According to PBE+D3(BJ), GaB₃N₂P₂ (space group Cm) has an a of 11.36 Å, a unit-cell edge length b of 3.041 Å and a cell parameter along the c axis of 5.310 Å.